DFT results

Task: estimate the r²SCAN result for Ca2Pd2Ag [Immm].
Answer: relative change in cell parameter a (%) for a relative volume change of 1% 0.23, Δb/b (%) per 1% ΔV/V 0.29 and percent expansion of the c axis for 1% volume expansion 0.48

Task: estimate the r2SCAN+rVV10 result for In3AsSe3 [Pmn21] (at 600 K).
Answer: 50% quantile of the κL-weighted phonon frequency distribution 37 cm^-1 and 90% quantile of the κL-weighted phonon frequency distribution 85 cm^-1